Calculated properties

Calculations on RbGd2CuSe4 (space group Cmcm) (at 300 K) with r2SCAN+rVV10 yield a cubic-to-harmonic force ratio in percent at classical thermal displacements of 21, a % of heat-carrying phonon scattering from 4ph processes of 13 and a coherence contribution to lattice thermal conductivity in percent of 7. Calculations on CrV₂MoO₆ (space group No. 146) (for T = 300 K) with r2SCAN+U yield a cubic-to-harmonic force ratio in percent at classical thermal displacements of 15, a % of heat-carrying phonon scattering from 4ph processes of 2 and a coherence contribution to lattice thermal conductivity in percent of 1. With r2SCAN, we obtain for Ni (for T = 300 K) a cubic-to-harmonic force ratio in percent at classical thermal displacements of 15, a % of heat-carrying phonon scattering from 4ph processes of 17 and a coherence contribution to lattice thermal conductivity in percent of 0.00. Calculations on Mg2SiSe4 (space group I-42m) (at 600 K) with r2SCAN+rVV10 yield a cubic-to-harmonic force ratio in percent at classical thermal displacements of 25, a % of heat-carrying phonon scattering from 4ph processes of 21 and a coherence contribution to lattice thermal conductivity in percent of 7. With r2SCAN, we obtain for B-Ta2O5 (space group C2/c) (at 300 K) a cubic-to-harmonic force ratio in percent at classical thermal displacements of 14, a % of heat-carrying phonon scattering from 4ph processes of 5 and a coherence contribution to lattice thermal conductivity in percent of 5. With r2SCAN+rVV10, we obtain for CuAlSnSe₄ (space group No. 82) (for T = 600 K) a cubic-to-harmonic force ratio in percent at classical thermal displacements of 27, a % of heat-carrying phonon scattering from 4ph processes of 19 and a coherence contribution to lattice thermal conductivity in percent of 4. Calculations on CuIn₄AlSe₈ (space group No. 111) (for T = 300 K) with r2SCAN+rVV10 yield a cubic-to-harmonic force ratio in percent at classical thermal displacements of 20, a % of heat-carrying phonon scattering from 4ph processes of 19 and a coherence contribution to lattice thermal conductivity in percent of 4. Calculations on InAl₂CrS₆ (space group No. 15) (for T = 300 K) with r2SCAN yield a cubic-to-harmonic force ratio in percent at classical thermal displacements of 17, a % of heat-carrying phonon scattering from 4ph processes of 9 and a coherence contribution to lattice thermal conductivity in percent of 6. Calculations on RbLi₆(BO₃)₂F (space group No. 62) (for T = 300 K) with r2SCAN yield a cubic-to-harmonic force ratio in percent at classical thermal displacements of 17, a % of heat-carrying phonon scattering from 4ph processes of 16 and a coherence contribution to lattice thermal conductivity in percent of 42. Calculations on InGa₇N₈ (space group No. 8) (for T = 300 K) with r2SCAN yield a cubic-to-harmonic force ratio in percent at classical thermal displacements of 14 and a % of heat-carrying phonon scattering from 4ph processes of 4. With r2SCAN, we obtain for CeHf₇O₁₆ (space group No. 2) (for T = 600 K) a cubic-to-harmonic force ratio in percent at classical thermal displacements of 17 and a % of heat-carrying phonon scattering from 4ph processes of 12. Calculations on rock-salt ScS (space group No. 225) (for T = 600 K) with r2SCAN yield a cubic-to-harmonic force ratio in percent at classical thermal displacements of 26, a % of heat-carrying phonon scattering from 4ph processes of 52 and a coherence contribution to lattice thermal conductivity in percent of 1. With r2SCAN+rVV10, we obtain for SbAsP₂ (space group No. 8) (for T = 600 K) a cubic-to-harmonic force ratio in percent at classical thermal displacements of 23, a % of heat-carrying phonon scattering from 4ph processes of 16 and a coherence contribution to lattice thermal conductivity in percent of 1. With r2SCAN, we obtain for NiSi2 (space group Fm-3m) (at 600 K) a cubic-to-harmonic force ratio in percent at classical thermal displacements of 22, a % of heat-carrying phonon scattering from 4ph processes of 12 and a coherence contribution to lattice thermal conductivity in percent of 2. With r2SCAN+rVV10, we obtain for orthorhombic SiS₂ (for T = 300 K) a cubic-to-harmonic force ratio in percent at classical thermal displacements of 15, a % of heat-carrying phonon scattering from 4ph processes of 20 and a coherence contribution to lattice thermal conductivity in percent of 1. Calculations on Mo₂Ga₂C (space group No. 194) (for T = 300 K) with r2SCAN yield a cubic-to-harmonic force ratio in percent at classical thermal displacements of 16, a % of heat-carrying phonon scattering from 4ph processes of 10 and a coherence contribution to lattice thermal conductivity in percent of 1. With r2SCAN, we obtain for Ca₂ZnPN (space group No. 11) (for T = 600 K) a cubic-to-harmonic force ratio in percent at classical thermal displacements of 26, a % of heat-carrying phonon scattering from 4ph processes of 9 and a coherence contribution to lattice thermal conductivity in percent of 10. With r2SCAN, we obtain for SrZrWO₆ (space group No. 163) (for T = 300 K) a cubic-to-harmonic force ratio in percent at classical thermal displacements of 15, a % of heat-carrying phonon scattering from 4ph processes of 8 and a coherence contribution to lattice thermal conductivity in percent of 10. Calculations on Y₃InS₆ (space group No. 58) (for T = 300 K) with r2SCAN yield a cubic-to-harmonic force ratio in percent at classical thermal displacements of 17, a % of heat-carrying phonon scattering from 4ph processes of 10 and a coherence contribution to lattice thermal conductivity in percent of 23. Calculations on WC-type TaN (for T = 300 K) with r2SCAN yield a cubic-to-harmonic force ratio in percent at classical thermal displacements of 9, a % of heat-carrying phonon scattering from 4ph processes of 20 and a coherence contribution to lattice thermal conductivity in percent of 0.00. Calculations on BaVO₃Cl (space group No. 62) (for T = 300 K) with r2SCAN yield a cubic-to-harmonic force ratio in percent at classical thermal displacements of 15, a % of heat-carrying phonon scattering from 4ph processes of 11 and a coherence contribution to lattice thermal conductivity in percent of 10. With r2SCAN, we obtain for SrCu(SO₄)₂ (space group No. 2) (for T = 300 K) a cubic-to-harmonic force ratio in percent at classical thermal displacements of 14, a % of heat-carrying phonon scattering from 4ph processes of 17 and a coherence contribution to lattice thermal conductivity in percent of 19. Calculations on NiBr2 (space group R-3m) (at 600 K) with r2SCAN+U+rVV10 yield a cubic-to-harmonic force ratio in percent at classical thermal displacements of 27, a % of heat-carrying phonon scattering from 4ph processes of 16 and a coherence contribution to lattice thermal conductivity in percent of 3. With r2SCAN, we obtain for BaGeOF₄ (space group No. 57) (for T = 300 K) a cubic-to-harmonic force ratio in percent at classical thermal displacements of 16, a % of heat-carrying phonon scattering from 4ph processes of 9 and a coherence contribution to lattice thermal conductivity in percent of 12. Calculations on Sr₂MnWO₆ (space group No. 14) (for T = 600 K) with r2SCAN+U yield a cubic-to-harmonic force ratio in percent at classical thermal displacements of 23, a % of heat-carrying phonon scattering from 4ph processes of 17 and a coherence contribution to lattice thermal conductivity in percent of 36. With r2SCAN, we obtain for Cu₂CdSiTe₂S₂ (space group No. 5) (for T = 300 K) a cubic-to-harmonic force ratio in percent at classical thermal displacements of 21, a % of heat-carrying phonon scattering from 4ph processes of 14 and a coherence contribution to lattice thermal conductivity in percent of 2. Calculations on ZnAl₄S₇ (space group No. 31) (for T = 600 K) with r2SCAN+rVV10 yield a cubic-to-harmonic force ratio in percent at classical thermal displacements of 25, a % of heat-carrying phonon scattering from 4ph processes of 24 and a coherence contribution to lattice thermal conductivity in percent of 20. Calculations on BaSrAl4O8 (space group Imm2) (at 300 K) with r2SCAN yield a cubic-to-harmonic force ratio in percent at classical thermal displacements of 15, a % of heat-carrying phonon scattering from 4ph processes of 10 and a coherence contribution to lattice thermal conductivity in percent of 11. With r2SCAN, we obtain for TiFeIrGa (space group F-43m) (at 300 K) a cubic-to-harmonic force ratio in percent at classical thermal displacements of 12, a % of heat-carrying phonon scattering from 4ph processes of 4 and a coherence contribution to lattice thermal conductivity in percent of 1. Calculations on Ba₂TmRuO₆ (space group No. 225) (for T = 300 K) with r2SCAN yield a cubic-to-harmonic force ratio in percent at classical thermal displacements of 16, a % of heat-carrying phonon scattering from 4ph processes of 13 and a coherence contribution to lattice thermal conductivity in percent of 3. With r2SCAN+U, we obtain for tetragonal spinel MgMn₂O₄ (for T = 300 K) a cubic-to-harmonic force ratio in percent at classical thermal displacements of 16, a % of heat-carrying phonon scattering from 4ph processes of 5 and a coherence contribution to lattice thermal conductivity in percent of 3. With r2SCAN, we obtain for ScSbO₄ (space group No. 65) (for T = 300 K) a cubic-to-harmonic force ratio in percent at classical thermal displacements of 13, a % of heat-carrying phonon scattering from 4ph processes of 4 and a coherence contribution to lattice thermal conductivity in percent of 1.